Task: estimate the HSE result for monoclinic Mg<sub>3</sub>Mo<sub>2</sub>O<sub>10</sub>H<sub>2</sub> (P2<sub>1</sub>/c).
Answer: calculated smallest valence-to-conduction band separation at the same k-point 5.65 eV and calculated E<sub>g</sub>^SOC 5.65 eV

Task: estimate the r2SCAN+rVV10 result for rhombohedral ZnFr<sub>4</sub>Sb<sub>2</sub> (R-3m).
Answer: calculated smallest valence-to-conduction band separation at the same k-point 1.06 eV, calculated E<sub>g</sub>^SOC 0.78 eV and calculated direct band gap with SOC 0.89 eV

Q: What does HSE give for olivine cobalt(III) phosphate?
A: The calculated smallest valence-to-conduction band separation at the same k-point is 2.94 eV.

Q: What does HSE give for cubic CoTaGe (F-43m)?
A: The calculated smallest valence-to-conduction band separation at the same k-point is 2.29 eV, the calculated E<sub>g</sub>^SOC is 1.71 eV and the calculated direct band gap with SOC is 2.06 eV.

Q: What does HSE give for monoclinic UTlK<sub>2</sub>Br<sub>8</sub> (P2/m)?
A: The calculated smallest valence-to-conduction band separation at the same k-point is 1.07 eV.

Q: What does HSE give for monoclinic PaCoPbO<sub>5</sub> (C2/c)?
A: The calculated smallest valence-to-conduction band separation at the same k-point is 2.83 eV and the calculated E<sub>g</sub>^SOC is 2.71 eV.

Q: What does HSE give for monoclinic IrNiMg<sub>2</sub>O<sub>6</sub> (P2<sub>1</sub>/c)?
A: The calculated smallest valence-to-conduction band separation at the same k-point is 0.77 eV.

Q: What does HSE give for monoclinic Ge<sub>3</sub>As<sub>2</sub>P (C2/m)?
A: The calculated smallest valence-to-conduction band separation at the same k-point is 1.11 eV and the calculated E<sub>g</sub>^SOC is 0.99 eV.

Q: What does HSE give for trigonal PuMg<sub>2</sub>Rb<sub>3</sub>Br<sub>9</sub> (P-3m1)?
A: The calculated smallest valence-to-conduction band separation at the same k-point is 0.90 eV.

Task: estimate the HSE result for CaHfO3 (P4/mbm).
Answer: calculated smallest valence-to-conduction band separation at the same k-point 5.27 eV, calculated E<sub>g</sub>^SOC 5.16 eV and calculated direct band gap with SOC 5.16 eV

Q: What does HSE give for triclinic Y<sub>2</sub>BaSi<sub>2</sub>O<sub>7</sub>F<sub>2</sub> (P-1)?
A: The calculated smallest valence-to-conduction band separation at the same k-point is 6.93 eV and the calculated E<sub>g</sub>^SOC is 6.93 eV.

Q: What does HSE give for monoclinic UZnSrO<sub>5</sub> (C2/c)?
A: The calculated smallest valence-to-conduction band separation at the same k-point is 3.70 eV, the calculated E<sub>g</sub>^SOC is 3.39 eV and the calculated direct band gap with SOC is 3.39 eV.